Calculated properties

r2SCAN meta-GGA gives Fe9Ge (space group C2/m) an average Bader volume of Fe of 11.5 Å3 and an average Bader volume of Ge of 14.6 Å3.

r2SCAN+rVV10 gives triclinic C12H10ClNO2Ru (space group P-1) an elastic stiffness constant C11 of 22.5 GPa, an elastic stiffness constant C12 of 8.8 GPa, an elastic stiffness constant C13 of 10.3 GPa, an elastic stiffness constant C22 of 30.7 GPa, an elastic stiffness constant C23 of 14.2 GPa and an elastic stiffness constant C33 of 24.1 GPa.

r2SCAN meta-GGA predicts that monoclinic lithium orthoantimonate (space group P2/c) has a number of 5s electrons per antimony atom in filled states of 0.7, a mean energy of the filled antimony 5s states measured from the valence band edge of -7.39 eV, a number of 5p electrons per antimony atom in filled states of 1.1, a mean energy of the filled antimony 5p states measured from the valence band edge of -4.13 eV, a number of 2p electrons per oxygen atom in filled states of 5.2 and a mean energy of the filled oxygen 2p states measured from the valence band edge of -1.80 eV.

r2SCAN shifted to the HSE06 gap predicts that tetragonal CuMg2AlSe4 (space group I-42m) has a refractive index extrapolated to infinite wavelength of 2.26, an optical permittivity ε_opt of 5.11, a n at 589 nm of 2.38, a birefringence Δn at long wavelengths of 0.042, a birefringence Δn at 589 nm of 0.056 and an energy at which direct absorption first reaches 1 per micrometre of 2.85 eV.

r2SCAN meta-GGA predicts that orthorhombic FrLiSO4 (space group Pnma) has an average Bader charge of Fr of 0.92 e, an average Bader charge of Li of 0.91 e, an average Bader charge of S of 4.10 e and an average Bader charge of O of -1.48 e.

r2SCAN meta-GGA predicts that trigonal Nb3VSn2C2 (space group P3m1) has a dNN(V–C) of 2.08 Å, a dNN(Nb–C) of 2.19 Å, a dNN(V–Sn) of 2.87 Å and a dNN(Nb–Sn) of 2.98 Å.

r2SCAN meta-GGA gives tetragonal Y4ScCu5 (space group P4/mmm) an elastic stiffness constant C11 of 129 GPa, an elastic stiffness constant C12 of 52.8 GPa, an elastic stiffness constant C13 of 52.1 GPa, an elastic stiffness constant C33 of 133 GPa, an elastic stiffness constant C44 of 37.3 GPa and an elastic stiffness constant C66 of 41.2 GPa.

r2SCAN meta-GGA predicts that tetragonal SrZnIn6 (space group P4/mmm) has an absolute value of the nuclear quadrupole coupling constant of zinc of 0.546 MHz and a Zn NQR frequency ν_NQR (highest line) of 0.164 MHz.

r2SCAN+rVV10 predicts that tetragonal zinc aluminum telluride (space group I-4) has an elastic stiffness constant C16 of 0.4 GPa.

r2SCAN meta-GGA predicts that tetragonal LaCu2In2 (space group I4/mmm) has a volume per atom of 21.4 A^3/atom.

r2SCAN+U gives triclinic Cs3MnO3 (space group P-1) a bulk/shear modulus ratio of 2.42, a speed of longitudinal sound waves of 3.04 km s⁻¹, a transverse acoustic velocity of 1.57 km s⁻¹, a mean sound velocity vm of 1.76 km s⁻¹, a ΘD of 182 K and a theoretical minimum κL of 0.42 W/(m·K).

r2SCAN+rVV10 predicts that C10H6Br4Cl2CuN2 (space group C2/c) has a magnetization M of 0.00 μ_B/atom.

r2SCAN+U+rVV10 gives monoclinic MnAuBr6 (space group C2/m) a magnetization M of 0.00 μ_B/atom.

r2SCAN meta-GGA gives monoclinic GdO2 (space group C2/m) a largest sphere-integrated spin magnetic moment of 6.85 μB.

r2SCAN+rVV10 gives SbXe2F9 (space group Cc) an E_form of -1.60 eV atom⁻¹.

r2SCAN meta-GGA gives cubic TiPdPtIn (space group F-43m) a number of 5s electrons per indium atom in filled states of 1.2, an EF-referenced center of mass of the occupied In 5s partial DOS of -6.83 eV, a number of 5p electrons per indium atom in filled states of 2.5 and an EF-referenced center of mass of the occupied In 5p partial DOS of -3.71 eV.